As measured, GaN (P63mc) has a band gap of 3.39 eV (wurtzite, 298 K). When gallium nitride is calculated with HSE06, the calculated smallest direct gap is 3.243 eV.